{"formula": "HfO2 on Si(001)", "case": "added Sb atom (bonded to 3 Si at 2.55 to 2.65 Å and 1 Hf at 3.34 Å; 0.3 Å into the Si from the interface) at a Si dangling bond (backed by three Si) with Sb in place of the Si (charge 0; 0.3 Å into the Si from the interface) in a stack", "xc": "DFT-HSE06", "remark": "one small model of the interface", "intrinsic-atomic-orbital (IAO) charge of Sb (ground state) [e]": -0.06}